hexagonal Ti<sub>3</sub>ZnN<sub>2</sub> (P6<sub>3</sub>/mmc) by r2SCAN => density of states within about 0.4 eV of the Fermi energy 0.482 states/eV per atom
MnSn2SbO8 (Cmmm), neutral Sb-on-Sn antisite, 24-atom cell by AM05 => density of states within about 0.4 eV of the Fermi energy 0.146 states/eV per atom, spin polarisation in the vicinity of the Fermi level 88.49 %, total spin magnetic moment of the cell 8.85 Bohr magnetons, largest on-site spin moment 4.012 Bohr magnetons
monoclinic Nb<sub>2</sub>In (P2<sub>1</sub>/m) by HSE06 (remark: doubtful: the average over energy may be far from the value at the Fermi level itself, and can even change the other way) => density of states within about 0.4 eV of the Fermi energy 0.488 states/eV per atom
monoclinic La<sub>3</sub>Ni<sub>7</sub>Cu<sub>2</sub> (C2/m), silver-on-nickel substitution (6-fold site), 1 in 21 by HSE06 => density of states within about 0.4 eV of the Fermi energy 0.434 states/eV per atom